Simulation summary

According to RPBE, Mg-for-Al substitution at the Σ5 (310)[001] STGB of θ-CuAl2 (solute concentration at the boundary of 1 atom/0.91 nm²) (remark: not checked against measurements) has a Rice-Wang change in the work of separation per solute atom (negative if embrittling) (solute at its most stable site on either fracture surface) of 0.06 eV.
According to RPBE, Y at the Σ9 (221)[1-10] symmetric tilt grain boundary in fcc Cu (one solute atom per 0.77 nm²) (remark: only its sign in r2SCAN was checked against measurements) has a Rice-Wang change in the work of separation per solute atom (negative if embrittling) (solute at its most stable site on either fracture surface) of -0.21 eV.
According to RPBE+D4, Ti at the coincidence interface of Ir(111) with two sheets of graphene (one solute atom per 0.83 nm², matched at 13:16 surface cells, rotated by 13.9°, graphene strained by -0.5% and -0.5%) (remark: the same calculation in r2SCAN missed its lab check; an idealized interface, with no sites tried inside the graphene) has a Rice-Wang change in the work of separation per solute atom (negative if embrittling) (solute on the graphene fracture surface) of 6.79 eV.
At the PBEsol level, interfacial F in the Al(111)/Ti-TiN(111) coincidence interface (Ti-terminated TiN) (areal solute density 1/0.90 nm⁻², commensurate 13:12 surface cells, θ = 16.1°, ε(TiN) = -1.7%, -1.7%) (remark: the same calculation in r2SCAN missed its lab check; an idealized interface, with no sites tried inside the TiN; the conductor would break within itself first; the fracture surfaces are metastable) shows a Rice-Wang change in the work of separation per solute atom (negative if embrittling) (solute on the TiN fracture surface) of -2.17 eV.
At the rev-vdW-DF2 level, Sn at the coincidence interface of Mo(110) with two sheets of graphene (one solute atom per 1.12 nm², matched at 16:22 surface cells, rotated by 6.2°, graphene strained by -0.1% and -2.6%) (remark: the same calculation in r2SCAN missed its lab check; an idealized interface, with no sites tried inside the graphene) shows a Rice-Wang change in the work of separation per solute atom (negative if embrittling) (solute on the Mo fracture surface) of -0.86 eV.
According to r2SCAN, Mn at the coincidence interface of Ru(0001) with N-terminated wurtzite AlN(000-1) (one solute atom per 0.76 nm², matched at 4:3 surface cells, rotated by 30°, AlN strained by 0.5% and 0.5%) (remark: this method missed its lab check; an idealized interface, with no sites tried inside the AlN; includes a transfer of charge that parted faces wouldn't have) has a Rice-Wang change in the work of separation per solute atom (negative if embrittling) (solute on the AlN fracture surface) of -1.71 eV and a change in the work of separation per area (solute on the AlN fracture surface) of -0.36 J/m².
At the r2SCAN level, Nb at a Σ = 13 (31-40)[0001] symmetric tilt GB in hexagonal close-packed Ru (solute concentration at the boundary of 1 atom/0.83 nm²) (remark: only its sign was checked against measurements; the host has moments that may be an artifact) shows a Rice-Wang change in the work of separation per solute atom (negative if embrittling) (solute left where the cleavage finds it) of 0.42 eV and a change in the work of separation per area (solute left where the cleavage finds it) of 0.08 J/m².
At the r2SCAN level, Mn_Si at the (114)[1-10] symmetric tilt grain boundary in C11b MoSi2 (solute concentration at the boundary of 1 atom/0.81 nm²) (remark: not checked against measurements; the host has moments that may be an artifact; the fracture surfaces are metastable) shows a Rice-Wang change in the work of separation per solute atom (negative if embrittling) (solute left where the cleavage finds it) of 0.69 eV, a change in the work of separation per area (solute left where the cleavage finds it) of 0.14 J/m² and a free-surface segregation energy from a substitutional site in bulk MoSi2 (negative if bound) (solute left where the cleavage finds it) of -0.89 eV.